tetragonal MoRu$_2$Zn in P4/mmm was studied in r²SCAN, where its density of states at the Fermi level equals 0.64 per eV per atom.